Measurements on Si0.4Ge0.6 (alloy, amorphous) find an optical gap of 1.41 eV (film, hydrogenated alloy). With HSE06 hybrid DFT, we obtain for Ge3Si2(001) surface (I41/amd) (7.0 Å film, hydrogen-capped) a calculated Eg of 2.53 eV.